Computed values

compound & symmetry & system & functional & remark & result \\
\hline
HfI$_{3}$ (hafnium iodide) & No. 193 & r2SCAN-relaxed structure & LAK + Boltzmann transport with a constant mean free path & the same calculation in r2SCAN missed its lab check; without dispersion, so weakly bound layers or chains may lie too far apart; so anisotropic that a polycrystal's value can lie far from the mean & ordinary R$_{H}$ (B ∥ a, B → 0, 295 K) -21.8 ×10⁻¹⁰ m³/C; ordinary weak-field Hall coefficient at 295 K with the field along the c axis (negative for electron-like carriers) -262 ×10⁻¹⁰ m³/C; ordinary Hall effect (OHE) coefficient averaged over orientations at 295 K (weak field, negative for electrons) -102 ×10⁻¹⁰ m³/C \\
gas-phase reaction MoOCl → MoCl + O & - & - & r²SCAN-D4//PBE0-D3(BJ) & not checked against measurements & reaction enthalpy Δ$_{r}$H at T = 298 K 611.3 kJ/mol \\